crystal, symmetry, system, method, density of states within about 0.4 eV of the Fermi level [states/eV per atom]
tetragonal La2Ni2GeSi, P4mm, "In substituting for Si (InSi), 1 in 4", optB88-vdW, 0.814